## gas-phase reaction GeCl3(acac) → GeCl2(acac) + Cl, acac: acetylacetonato
ωB97M(2)//PBE0-D3(BJ) results
DH_298 (bond dissociation enthalpy): 344.3 kJ/mol

## gas-phase reaction InCl2(NH2) → InCl(NH2) + Cl
ωB97M(2)//PBE0-D3(BJ) results
remark: not checked against measurements
DH_298 (bond dissociation enthalpy): 377.7 kJ/mol

## gas-phase reaction V(SiMe3)4 → V(SiMe3)3 + SiMe3
ωB97M-V//PBE0-D3(BJ) results
remark: not checked against measurements
DH_298 (bond dissociation enthalpy): 164.6 kJ/mol
ΔG<sub>rxn</sub> at 298 K and 1 bar: 115 kJ/mol
ΔG<sub>rxn</sub> at 500 K and 1 bar: 78 kJ/mol
ΔG<sub>rxn</sub> at 700 K and 1 bar: 41 kJ/mol

## the gas-phase reaction Si(CH2Ph)Cl3 → SiCl3 + CH2Ph
ωB97M(2)//PBE0-D3(BJ) results
DH_298 (bond dissociation enthalpy): 348.0 kJ/mol